DFT results

1. Al$_2$SnO$_5$ [Cmcm], fluorine interstitial: r²SCAN, against HSE06's band edges acceptor ionisation energy (E$_A$ − E$_V$) 1.84 eV, depth of the defect's deepest level from the nearer band edge 1.84 eV
2. HoSeBr [Pmmn], cobalt interstitial: r²SCAN+rVV10, against HSE06's band edges (remark: 4f levels left out) acceptor ionisation energy (E$_A$ − E$_V$) 3.05 eV, depth of the defect's deepest level from the nearer band edge 0.73 eV
3. MgCdSe2 [P-4m2], Cu on Cd's site: r²SCAN+rVV10, against HSE06's band edges acceptor ionisation energy (E$_A$ − E$_V$) 1.65 eV, depth of the defect's deepest level from the nearer band edge 0.85 eV, defect emission peak energy 0.64 eV, classical capture barrier height in the configuration coordinate diagram 0.49 eV
4. ordered Al$_2$CSe$_{0.5}$S$_{0.5}$ [I$\bar{4}$], calcium dopant on an aluminum site: r²SCAN, against HSE06's band edges acceptor ionisation energy (E$_A$ − E$_V$) 1.67 eV, depth of the defect's deepest level from the nearer band edge 0.62 eV
5. BiSb7Te12 [C2/m], interstitial N: a hydrogen-like model (on r²SCAN+rVV10's band mass) (remark: a hydrogen-like estimate) acceptor ionisation energy (E$_A$ − E$_V$) 0.00 eV
6. ordered Ge$_{0.5}$Si$_{0.5}$S$_2$ [I$\bar{4}$], bismuth dopant on a silicon site: r²SCAN, against HSE06's band edges acceptor ionisation energy (E$_A$ − E$_V$) 1.75 eV, depth of the defect's deepest level from the nearer band edge 1.75 eV
7. ordered Mg$_{0.8}$Zn$_{0.2}$Se [R3m], silver dopant on a zinc site: r²SCAN+rVV10, against HSE06's band edges acceptor ionisation energy (E$_A$ − E$_V$) 1.22 eV, depth of the defect's deepest level from the nearer band edge 1.22 eV
8. MgZn$_2$Se$_3$ [Cc], copper dopant on a zinc site: r²SCAN, against HSE06's band edges acceptor ionisation energy (E$_A$ − E$_V$) 1.46 eV, depth of the defect's deepest level from the nearer band edge 1.32 eV